* transition state for the gas-phase ligand-exchange reaction IrHF5 + AlH3 → IrH2F4 + AlH2F, quartet path, step 1 of 2: ωB97X-D3(BJ) Ir-F internuclear distance for the bond broken in going from reactants to products 2.19 Å, Ir-F MBO (bond broken on reaction) 0.19, Al-H internuclear distance for the bond broken in going from reactants to products 2.23 Å, Al-H MBO (bond broken on reaction) 0.20, Ir–H distance (bond formed in the reaction) 4.59 Å, Mayer bond order of the new Ir–H bond made by the reaction 0.00